Within HSE, AlCa₂GaO₁₀Ta₂ [C2] (remark: doubtful: it includes the strain energy of another functional's geometry) is found to have a ΔE_mix vs. C2/c CaAlTaO₅ and C2/c CaGaTaO₅ of 0.646 meV/atom.